We ran HSE06 on Si on N's site next to interstitial H in β-Si3N4 in P63/m (charge +1, spin 1/2, on the N site with 3 Si at a mean 1.74 Å, about Cs symmetry, nucleus: N with 3 Si at 1.72 to 1.75 Å, 2.9 Å from the atom with the most spin, mean of 2 alike) (remark: this charge is never the stable one) and found that its nitrogen-14 hyperfine interaction tensor eigenvalue closest to zero is 5.62 MHz, its intermediate-magnitude principal value of the ¹⁴N hyperfine tensor is 5.72 MHz, its A(¹⁴N) principal value (largest in magnitude) is 9.71 MHz and its core-polarization correction to the ¹⁴N Fermi-contact hyperfine coupling is -1.14 MHz.